DFT results

| compound | case | functional | remark | solute binding energy at the most stable site relative to a substitutional site in bulk CoSi2, negative if bound [eV] |
|---|---|---|---|---|
| Si-site C at the coincidence heterointerface of CoSi2(111) and cubic (3C) SiC(111) with both surfaces terminated by Si | one solute atom per 1.10 nm², matched at 9:13 surface cells, rotated by 13.9°, SiC strained by 1.5% and 1.5% | RPBE | not checked against measurements; an idealized interface, with no sites tried inside the SiC | -1.52 |